First-principles data

## N vacancy near the h-BN/monolayer MoS2 interface, 1.8 Å into the h-BN from interface 1, total charge +2, reaction: H in the N vacancy → the vacancy + H on a nearby anion
r²SCAN+rVV10 results
remark: one path at one site in one model; more than one step, with one saddle converged; not checked against measurements
activation energy of the forward reaction: 1.38 eV
reverse reaction barrier: 0.67 eV

## near-interface N dangling bond with two Si back bonds for Si3N4 on polar-oriented GaN, 3.3 Å into the amorphous Si3N4 from interface 2, the N face, (000-1), of GaN against Si3N4, total charge 0, reaction: N-H → bare N + H on a nearby anion
r2SCAN meta-GGA results
remark: one path at one site in one model; the reactants have a lower arrangement; not checked against measurements
activation energy of the forward reaction: 1.71 eV
energy of the final state relative to the initial state: 1.27 eV

## an O vacancy near the interface of monoclinic HfO2(001) on amorphous SiO2, 0.5 Å into the monoclinic HfO2 from interface 2, total charge +1, reaction: H in the O vacancy → the vacancy + H on a nearby anion
r2SCAN meta-GGA results
remark: one path at one site in one model; not checked against measurements
activation energy of the forward reaction: 2.51 eV
reverse reaction barrier: 0.35 eV
energy of the final state relative to the initial state: 2.16 eV

## regular Hf-O bond near the interface of orthorhombic Hf0.5Zr0.5O2(100) on amorphous SiO2, 0.2 Å into the orthorhombic Hf0.5Zr0.5O2 from interface 1, total charge 0, reaction: Hf-O + H2 → Hf-H + H-O
r2SCAN meta-GGA results
remark: one path at one site in one model; not checked against measurements
activation energy of the forward reaction: 2.43 eV
reverse reaction barrier: 1.93 eV
energy of the final state relative to the initial state: 0.50 eV

## trivalent Si center back-bonded to two N atoms and one O atom near the Si(001)/Si2N2O interface, 3.5 Å into the amorphous Si2N2O from interface 1, total charge 0, reaction: Si• + HF → Si-F + H
r2SCAN meta-GGA results
remark: one path at one site in one model; the released atom ends up bonded, not free; an end point may not be fully relaxed; not checked against measurements
activation energy of the forward reaction: 0.90 eV
reverse reaction barrier: 1.54 eV
energy of the final state relative to the initial state: -0.64 eV

## silicon dangling bond backed by two Si and one Ge near the interface of HfO2/SiO2 on Si0.5Ge0.5(001) biaxially strained to Si, 0.6 Å into the Si0.5Ge0.5 from interface 4, the lower (001) face of Si0.5Ge0.5 against SiO2, total charge 0, reaction: Si• + H2 → Si-H + H
HISS results
remark: one path at one site in one model; the released atom ends up bonded, not free; more than one step, with one saddle converged; the same calculation in HSE06 missed its lab check
activation energy of the forward reaction: 1.07 eV

## O-vacancy defect near the interface of an amorphous HfO2 film on amorphous In3GaZn2O8, 6.3 Å into the amorphous In3GaZn2O8 from interface 2, total charge +1, reaction: H in the O vacancy → the vacancy + H on a nearby anion
HSE06 hybrid DFT results
remark: one path at one site in one model; may include a change elsewhere in the stack; not checked against measurements
activation energy of the forward reaction: 1.41 eV

## SiO2 on biaxially strained Si0.75Ge0.25(001) (in-plane lattice constant of Si), Si dangling bond (backed by two Si and one Ge, a centre of the Pb family) near the interface, 0.9 Å into the Si0.75Ge0.25 from interface 1, total charge 0, reaction: Si-H → H in one of that atom's back bonds
HSE06 hybrid DFT results
remark: one path at one site in one model; this method missed its lab check
activation energy of the forward reaction: 1.76 eV
reverse reaction barrier: 0.09 eV
energy of the final state relative to the initial state: 1.67 eV

## regular O site near the interface between amorphous InGaZnO4 and amorphous SiO2 on top of it, model 2, 0.5 Å into the amorphous InGaZnO4 from interface 2, total charge +1, reaction: O-H → H on another O, sought towards the channel's middle
r2SCAN meta-GGA results
remark: one path at one site in one model; not checked against measurements
activation energy of the forward reaction: 0.08 eV
reverse reaction barrier: 0.15 eV
energy of the final state relative to the initial state: -0.07 eV

## O vacancy near an interface of the HfO2/SiO2/Si(110) stack, 0.5 Å into the amorphous SiO2 from interface 1, the upper (110) face of Si against SiO2, total charge 0, reaction: Si-Si + H2 → Si-H + H-Si
HISS results
remark: one path at one site in one model; not checked against measurements
activation energy of the forward reaction: 1.42 eV
reverse reaction barrier: 2.19 eV
energy of the final state relative to the initial state: -0.77 eV

## O vacancy near the interface of SiO2 on the ±c polar faces of 4H-SiC, 5.2 Å into the amorphous SiO2 from interface 1, the Si face, (0001), of 4H-SiC against SiO2, total charge 0, reaction: Si-Si + H2 → Si-H + H-Si
r²SCAN+rVV10 results
remark: one path at one site in one model; not checked against measurements
activation energy of the forward reaction: 2.01 eV
reverse reaction barrier: 3.25 eV
energy of the final state relative to the initial state: -1.24 eV

## Si4O5N2 on Si(001), Si dangling bond (backed by three Si, a centre of the Pb family) near the interface, 0.9 Å into the Si from interface 1, total charge 0, reaction: Si-H → bare Si + H in a nearby bond
HSE06 hybrid DFT results
remark: one path at one site in one model; this method missed its lab check
activation energy of the forward reaction: 2.55 eV
reverse reaction barrier: 0.55 eV
energy of the final state relative to the initial state: 2.01 eV

## V_O near the a-Al2O3/bixbyite-In2O3(001) interface, 2.4 Å into the bixbyite In2O3 from interface 1, total charge 0, reaction: the O vacancy + H2 → 2 H on its cations
RPBE results
remark: one path at one site in one model; not checked against measurements
activation energy of the forward reaction: 0.49 eV

## a regular Zn-O bond near the interface of amorphous HfO2 on amorphous InGaZn4O7, 1.9 Å into the amorphous InGaZn4O7 from interface 2, total charge 0, reaction: Zn-O + H2 → Zn-H + H-O
HISS results
remark: one path at one site in one model; may include a change elsewhere in the stack; not checked against measurements
activation energy of the forward reaction: 0.75 eV
reverse reaction barrier: 0.20 eV
energy of the final state relative to the initial state: 0.55 eV

## a regular As-As bond near the interface of Al2O3 on As-terminated In0.5Ga0.5As(001), 1.2 Å into the In0.5Ga0.5As from interface 1, the upper As-terminated (001) face of In0.5Ga0.5As against Al2O3, total charge 0, reaction: among the atoms of As-As + H2O, a step that breaks As-Al and O-H and forms As-H
HSE06 hybrid DFT results
remark: one path at one site in one model; a more direct path may be much lower; not checked against measurements
activation energy of the forward reaction: 0.51 eV
reverse reaction barrier: 0.96 eV

## Si-centred dangling bond with O₂Si back-bonds near the interface of SiO2 grown on Si(110), 1.4 Å into the amorphous SiO2 from interface 1, total charge 0, reaction: Si-H → H in one of that atom's back bonds
HSE06 hybrid DFT results
remark: one path at one site in one model; the bonds that change differ from those named; a lower spin state wasn't relaxed; this method missed its lab check
activation energy of the forward reaction: 2.75 eV
reverse reaction barrier: 0.97 eV